DFT results

Q: What does r2SCAN give for Al3PtSc4 [P4/mmm, no. 123]?
A: The reflectance (450 nm) is 51 %, the reflectance (550 nm) is 57 %, the reflectance (633 nm) is 61 % and the reflectance (650 nm) is 61 %.

Task: estimate the r2SCAN result for NpTl2F6 [Cmcm, no. 63].
Answer: distance to the next valence band of its spin 0.16 eV

Task: estimate the r2SCAN+rVV10 result for Sn3CaS4 [Pm, no. 6].
Answer: energy of formation -1.0 eV/atom

Task: estimate the r2SCAN result for Sc2SrF8 [C2/m, no. 12].
Answer: electron density of states mass 6.9 m_e, effective density of conduction states at 300 K 4.6e+20 per cm³, distance to the next conduction band 0.10 eV, hole mass 8.1 m_e, hole density of states mass 7.5 m_e and effective density of valence states at 300 K 5.2e+20 per cm³

Task: estimate the r2SCAN result for Zn5Pt6Mg [Immm, no. 71].
Answer: shear modulus 71.1 GPa, Young's modulus 189 GPa, Poisson ratio 0.33, density 14.7 g/cm³, hydrostatic bulk modulus 185 GPa and universal anisotropy index 0.75

Q: What does r2SCAN give for Au2GeBi [R-3m, no. 166]?
A: The electrons per atom (filled shells, Au 5d) is 9.6, the band centre from the Fermi level (filled shells, Au 5d) is -4.86 eV, the electrons per atom (filled shells, Ge 4s) is 1.7, the band centre from the Fermi level (filled shells, Ge 4s) is -8.38 eV, the electrons per atom (filled shells, Ge 4p) is 2.8 and the band centre from the Fermi level (filled shells, Ge 4p) is -3.67 eV.

Task: estimate the r2SCAN+U+rVV10 result for VHg3Se2F6 [C2/m, no. 12].
Answer: nearest neighbours (V–F) 1.84 Å and nearest neighbours (Hg–Se) 2.49 Å

Q: What does r2SCAN give for BiZnP14 [Pnma, no. 62]?
A: The energy of formation is 0.0 eV/atom.

Q: What does r2SCAN give for PbNa2I4 [Cmmm, no. 65]?
A: The r2SCAN gap without the coupling is 3.23 eV.

Q: What does r2SCAN give for ZnAg2La2 [C2/m, no. 12]?
A: The nearest neighbours (Ag–Zn) is 2.65 Å, the nearest neighbours (La–Ag) is 3.17 Å and the nearest neighbours (La–Zn) is 3.20 Å.

Task: estimate the r2SCAN+rVV10 result for Ag3Po2Cl2 [C2/m, no. 12].
Answer: calculated band gap 0.0 eV

Task: estimate the r2SCAN+rVV10 result for C6H8MnN2O4S [Cmcm, no. 63].
Answer: largest spin moment within a sphere 4.15 μB